Computed values

formula  symmetry  system  theory  remark  result
wolframite-type gallium orthotantalate  -  H interstitial (H$_{\mathrm{i}}$)  r2SCAN with HSE06 band edges  further charges may be stable  ε(0/+) − E$_{v}$ 4.52 eV; E$_{c}$ − ε(0/+) 0.62 eV
tetragonal ordered GaSb$_{0.75}$As$_{0.25}$  I-42m, #121  self-trapped hole polaron  r2SCAN+rVV10  no self-trapped carrier was found  self-trapping energy E$_{ST}$ 0.00 eV